DFT results

1. amorphous InZnO_x (In/Zn = 2/1), O atom (neighbours Zn at 1.98 Å (which has 4 O), In at 2.10 Å (6 O), Zn at 2.11 Å (5 O), In at 2.15 Å (7 O)), pristine structure from quench run 4, 1 eV line broadening, absolute energy scale set by the measured peak of ZnO: r2SCAN with half a core hole (remark: not checked against measurements; a learned potential made the glass) peak cross-section of the O K-edge absorption (1st of 3 peaks) 1.15 Mb, peak cross-section of the O K-edge absorption (2nd of 3 peaks) 0.88 Mb, peak cross-section of the O K-edge absorption (3rd of 3 peaks) 0.58 Mb
2. reaction Ru(tmm)(CO)3* → Ru(tmm)(CO)2* + CO* on Ru(10-15) precovered with 8.9 NH per nm², 1.69 nm² cell, tmm: trimethylenemethane: RPBE//rev-vdW-DF2 energy of the transition state relative to the gas-phase reactant 1.53 eV